Simulation summary

crystal; symmetry; case; method; result; experiment
monoclinic TcRh4Ga5 intermetallic; C2/m; -; r2SCAN; computed band gap E_g 0.0 eV; -
hexagonal MgMn6In2Ga2Sn2; P6/mmm; -; r2SCAN; volume per atom 18 Å³ per atom; -
NaBa2O; Cmme; -; r2SCAN; ΔH_f -1.4 eV atom⁻¹; -
orthorhombic Sr2FeP2 (strontium iron phosphide); Ibam; -; r2SCAN; volume per atom 25 Å³ per atom; -
monoclinic TlAsS2; P21/c; -; r2SCAN; "D_calc 5.26 g/cm³; energy above the convex hull of competing phases -18 meV/atom; cohesive energy 3.05 eV atom⁻¹"; density 5.53 g/cm³ (lorandite, calculated from cell, X-ray)
cubic CsCu3CdF12 (cesium copper cadmium fluoride); P213; -; r2SCAN; volume per atom 17 Å³ per atom; -
orthorhombic SnVF8 (tin vanadium fluoride); Imm2; -; r2SCAN+rVV10; volume per atom 14 Å³ per atom; -
tetragonal V3W15P2 (vanadium tungsten phosphide); I-4m2; no spin; r2SCAN; "D_calc 16.12 g/cm³; cohesive energy 7.19 eV atom⁻¹; density of states at the Fermi energy 0.45 per eV per atom"; -